DFT results

Q: What does HSE06 on r2SCAN geometries give for an O atom (bonded to 2 In and 1 Zn; to 2 In and 2 Zn without the defect; 3.56 Å from the defect) at interstitial H (charge -1; as H on metal; nearest metals In at 1.8 Å, Zn at 2.1 Å, In at 2.8 Å, Ga at 3.1 Å and Zn at 3.3 Å) in amorphous InGaZnO4 (cooled at 270 K/ps) (remark: such values missed their lab check; a learned potential made the glass; usually not the lowest form at this charge; includes a lasting rearrangement of the glass)?
A: The C_Q(¹⁷O) is 3.63 MHz.